crystal & space group & theory & result \\
\hline
Co3Zn10 & Fmm2 & r2SCAN & nearest neighbours (Co–Co) 2.36 Å; nearest neighbours (Co–Zn) 2.48 Å; nearest neighbours (Zn–Zn) 2.52 Å \\
Ca3AuZn3 & C2/m & r2SCAN & nearest neighbours (Zn–Zn) 2.54 Å; nearest neighbours (Au–Zn) 2.61 Å; nearest neighbours (Ca–Zn) 3.09 Å \\
Ni2PaTeO8 & Cmmm & r2SCAN+U & nearest neighbours (Te–O) 1.90 Å; nearest neighbours (Ni–O) 1.96 Å; nearest neighbours (Pa–O) 2.01 Å \\
Hf5Ru6In & Immm & r2SCAN & nearest neighbours (Hf–Ru) 2.76 Å; nearest neighbours (Ru–In) 2.82 Å \\
Nb2Mo & I4/mmm & r2SCAN & nearest neighbours (Nb–Mo) 2.78 Å \\
La2ScAlO & P4/mmm & r2SCAN & nearest neighbours (Sc–O) 2.13 Å; nearest neighbours (La–O) 2.59 Å; nearest neighbours (La–Al) 3.36 Å \\
Sr2NiTaO6 & I4/m & r2SCAN+U & nearest neighbours (Ni–O) 1.90 Å; nearest neighbours (Ta–O) 1.97 Å; nearest neighbours (Sr–O) 2.64 Å \\
CsZn4Sb3 & P4/mmm & r2SCAN+rVV10 & nearest neighbours (Zn–Sb) 2.67 Å; nearest neighbours (Cs–Sb) 3.92 Å \\
ScFeGa3 & Pm-3m & r2SCAN & nearest neighbours (Fe–Ga) 2.57 Å; nearest neighbours (Ga–Ga) 2.65 Å; nearest neighbours (Sc–Ga) 2.81 Å \\
Nb8Mn & I4/mmm & r2SCAN & nearest neighbours (Nb–Mn) 2.81 Å; nearest neighbours (Nb–Nb) 2.81 Å \\
Ir3Pt & P4/mmm & r2SCAN & nearest neighbours (Ir–Ir) 2.69 Å; nearest neighbours (Pt–Pt) 2.73 Å \\
KSrLaCl6 & P-31c & r2SCAN+rVV10 & nearest neighbours (La–Cl) 2.80 Å; nearest neighbours (Sr–Cl) 2.89 Å; nearest neighbours (K–Cl) 3.12 Å \\
Ba2CdPoO6 & Fm-3m & r2SCAN & nearest neighbours (Po–O) 2.04 Å; nearest neighbours (Cd–O) 2.23 Å; nearest neighbours (Ba–O) 3.02 Å \\
Y6SiAs2Te3 & C2/m & r2SCAN+rVV10 & nearest neighbours (Y–Si) 2.83 Å; nearest neighbours (Y–As) 2.87 Å; nearest neighbours (Y–Te) 3.11 Å \\
SrCu3Ga & Imma & r2SCAN & nearest neighbours (Cu–Ga) 2.43 Å; nearest neighbours (Cu–Cu) 2.44 Å; nearest neighbours (Sr–Cu) 3.13 Å \\
SrLaCuAlO5 & Pbcm & r2SCAN+U & nearest neighbours (Al–O) 1.74 Å; nearest neighbours (Cu–O) 1.93 Å; nearest neighbours (La–O) 2.31 Å; nearest neighbours (Sr–O) 2.60 Å \\
BaBi2Al4O12 & I4/m & r2SCAN & nearest neighbours (Al–O) 1.87 Å; nearest neighbours (Bi–O) 2.06 Å; nearest neighbours (Ba–O) 2.76 Å \\
CuHBS3O12 & P-1 & r2SCAN+U & nearest neighbours (H–O) 1.02 Å; nearest neighbours (S–O) 1.43 Å; nearest neighbours (B–O) 1.45 Å; nearest neighbours (Cu–O) 1.94 Å \\
Pb2Sn3Se6 & C2/m & r2SCAN+rVV10 & nearest neighbours (Sn–Se) 2.75 Å; nearest neighbours (Pb–Se) 2.91 Å \\
Nb4C2SbAs & P-6m2 & r2SCAN & nearest neighbours (Nb–C) 2.21 Å; nearest neighbours (Nb–As) 2.67 Å; nearest neighbours (Nb–Sb) 2.91 Å \\
Mg4Ag5Zn & P4/mmm & r2SCAN & nearest neighbours (Ag–Zn) 2.74 Å; nearest neighbours (Mg–Ag) 2.85 Å \\
La2MnRhO6 & C2/m & r2SCAN+U & nearest neighbours (Mn–O) 1.93 Å; nearest neighbours (Rh–O) 2.04 Å; nearest neighbours (La–O) 2.35 Å \\
La3Ru2Sn2 & Immm & r2SCAN & nearest neighbours (Ru–Ru) 2.31 Å; nearest neighbours (Ru–Sn) 2.73 Å; nearest neighbours (La–Ru) 3.01 Å; nearest neighbours (La–Sn) 3.32 Å \\
NaMnInCl6 & P42nm & r2SCAN+U+rVV10 & nearest neighbours (In–Cl) 2.53 Å; nearest neighbours (Mn–Cl) 2.54 Å; nearest neighbours (Na–Cl) 2.69 Å \\